* a-HfO$_2$ on a-SiO$_2$, mean line of the regular Si atoms inside the amorphous SiO2 in a stack: HSE06 ΔSCF (remark: one small model of the interface) Si 2p binding energy relative to the valence band maximum of amorphous HfO$_2$, calibrated to one measured peak 100.16 eV
* nitrided SiO2 on Si(110), mean line of the regular Si atoms inside the amorphous SiO2 in a stack: r2SCAN ΔSCF on HSE06 geometries (remark: one small model of the interface; includes this model's interface dipole) Si 2p XPS peak position in binding energy (Si VBM at zero, calibrated to one measured peak) 103.29 eV
* TiN(001)/amorphous SiO$_2$/TiN(001) with an excess of 1.7 O atoms nm⁻², Si atom (bonded to 2 O at 1.63 to 1.73 Å, 1 C at 1.74 Å and 1 N at 1.83 Å; bonded to the added C; 1.9 Å into the amorphous SiO2 from the electrode's outer plane) at C on O's site (2.7 Å into the amorphous SiO2 from the electrode's outer plane) in a stack: LAK ΔSCF on r2SCAN geometries (remark: atoms' shifts narrowly missed their lab check; one small model of the interface; atoms move off their sites; the oxide's binding energies are probably too high) XPS binding energy of Si 2p with respect to the Fermi level, calibrated to a single experimental line 101.94 eV
* HfO$_2$ on Si(110) with an interfacial SiO$_2$ layer, mean line of the regular Si atoms inside the amorphous SiO2 on the channel's lower face in a stack: r2SCAN ΔSCF on HSE06 geometries (remark: one small model of the interface; includes this model's interface dipole) Si 2p XPS peak position in binding energy (Si VBM at zero, calibrated to one measured peak) 102.66 eV
* SiO2 on 3C-SiC(001), mean line of the regular Si atoms inside the 3C-SiC in a stack: r2SCAN ΔSCF on HSE06 geometries (remark: one small model of the interface) core-level Si 2p binding energy (from the valence band maximum of 3C-SiC, calibrated to one measured line) 99.51 eV
* SiO$_2$ on the (001) surface of relaxed Si$_{0.75}$Ge$_{0.25}$, mean line of the regular Si atoms inside the Si0.75Ge0.25 in a stack: HSE06 ΔSCF (remark: one small model of the interface; the alloy is an ordered stand-in) E$_B$(Si 2p) vs. Si$_{0.75}$Ge$_{0.25}$ VBM, calibrated on one measured line 99.39 eV
* Al$_2$O$_3$-on-silicon system with (001) substrate orientation, mean line of the regular Si atoms inside the Si in a stack: HSE06 ΔSCF (remark: one small model of the interface) Si 2p XPS peak position in binding energy (Si VBM at zero, calibrated to one measured peak) 99.17 eV
* a-SiO$_2$ between two W(110) contacts (1.8 extra O/nm²), Si atom (bonded to 3 O at 1.61 to 1.69 Å and 1 Si at 2.39 Å; 2.6 Å into the amorphous SiO2 from the electrode's outer plane) in a stack: LAK ΔSCF on r2SCAN geometries (remark: atoms' shifts narrowly missed their lab check; one small model of the interface; the stack has a lower, rebuilt form; the oxide's binding energies are probably too high) XPS binding energy of Si 2p with respect to the Fermi level, calibrated to a single experimental line 102.22 eV